First-principles data

| formula | space group | theory | remark | result |
|---|---|---|---|---|
| Ho5Os4Ge10 | P4/mbm | r2SCAN | 4f moments left out | magnetic moment 0.00 μ_B/atom |
| In7Ga8Al16IrO48 | P1 | HSE06 | - | theoretical E_gap 2.65 eV |